Within HSE06 (partly with r2SCAN force constants) + T-matrix and Boltzmann transport, Nb replacing Si in 3C-carborundum (charge +1, no free-carrier scattering, 1e20 defects/cm³) (remark: the same calculation in r2SCAN missed its lab check on dopants that give free carriers; the defect's scattering is probably a little low; from a small supercell, whose images affect the defect strongly) is found to have an average phonon-defect scattering rate at 2 THz due to force-constant changes only of 0.20 ns⁻¹, an average phonon-defect scattering rate at 3 THz due to force-constant changes only of 1.0 ns⁻¹, an average phonon-defect scattering rate at 4 THz due to force-constant changes only of 3.5 ns⁻¹, an average phonon-defect scattering rate at 6 THz due to force-constant changes only of 24 ns⁻¹, an average phonon-defect scattering rate at 8 THz due to force-constant changes only of 97 ns⁻¹ and an average phonon-defect scattering rate at 12 THz due to force-constant changes only of 32 ns⁻¹.
Ge replacing Ga in corundum-type gallia (charge +1, no free-carrier scattering, 1e20 defects/cm³) was studied in PBEsol (partly with r2SCAN force constants) + T-matrix and Boltzmann transport (remark: the same calculation in r2SCAN missed its lab check on dopants that give free carriers; the defect's scattering is probably a little low), where its average phonon-defect scattering rate at 1.5 THz due to force-constant changes only equals 0.066 ns⁻¹, its average phonon-defect scattering rate at 2 THz due to force-constant changes only equals 0.32 ns⁻¹, its average phonon-defect scattering rate at 3 THz due to force-constant changes only equals 3.9 ns⁻¹, its average phonon-defect scattering rate at 4 THz due to force-constant changes only equals 17 ns⁻¹, its average phonon-defect scattering rate at 6 THz due to force-constant changes only equals 15 ns⁻¹ and its average phonon-defect scattering rate at 8 THz due to force-constant changes only equals 42 ns⁻¹.
Within PBEsol (partly with r2SCAN force constants) + T-matrix and Boltzmann transport, Sb replacing Zn in wurtzite zinc(II) oxide (charge +3, no free-carrier scattering, 1e20 defects/cm³) (remark: the same calculation in r2SCAN missed its lab check on dopants that give free carriers; the defect's scattering is probably a little low; the change in the bonds probably reaches beyond the atoms calculated) is found to have an average phonon-defect scattering rate at 1.5 THz due to force-constant changes only of 80 ns⁻¹, an average phonon-defect scattering rate at 2 THz due to force-constant changes only of 38 ns⁻¹, an average phonon-defect scattering rate at 3 THz due to force-constant changes only of 92 ns⁻¹ and an average phonon-defect scattering rate at 4 THz due to force-constant changes only of 78 ns⁻¹.
Within HSE06 (partly with r2SCAN force constants) + T-matrix and Boltzmann transport, a substitutional S impurity in cubic diamond (carbon) (charge +2, no free-carrier scattering, 1e20 defects/cm³) (remark: the same calculation in r2SCAN missed its lab check on dopants that give free carriers; from a small supercell, whose images affect the defect strongly) is found to have an average phonon-defect scattering rate at 4 THz due to force-constant changes only of 0.025 ns⁻¹, an average phonon-defect scattering rate at 6 THz due to force-constant changes only of 0.13 ns⁻¹, an average phonon-defect scattering rate at 8 THz due to force-constant changes only of 0.47 ns⁻¹, an average phonon-defect scattering rate at 12 THz due to force-constant changes only of 2.8 ns⁻¹, an average phonon-defect scattering rate at 16 THz due to force-constant changes only of 16 ns⁻¹ and an average phonon-defect scattering rate at 24 THz due to force-constant changes only of 39 ns⁻¹.